Computed values

KNbO3 (potassium niobate) (P4mm, tetragonal), +5.4% shear strain between [110] and [001] | TPSS (remark: doubtful) | directionally averaged hole effective mass (harmonic mean) 1.505 m_0